Simulation summary

Crystal, Space group, System, Method, Remark, "σ (uniaxial, tension positive) [GPa]"
Co2PdPt5, I4/mmm, +2.4% uniaxial strain along [001], EAM (force field), -, 3.773
MnIr2, Cmmm, +1.2% [010] uniaxial strain, PBEsol, doubtful: two programs disagree under PBEsol, 2.813
CdAs2, I4122, -1.5% [110] uniaxial strain, TM, -, -0.962
LiVF6, C2/m, +2.4% [001] uniaxial strain, PBEsol, doubtful: two programs disagree under PBEsol, 0.575
Cu2CdSiSSe3, Cm, +0.8% [100] uniaxial strain, TM, -, 0.475
Ba2WO5, Pnma, +3.6% axial strain along [100] at fixed cross-section, PBEsol, -, 3.488
MgSn5, P-62m, +2.25% uniaxial strain along [0001], HSE06, -, 1.292
VCo3Al2, P4/mmm, +2.4% axial strain along [001] at fixed cross-section, HSE06, doubtful, 6.272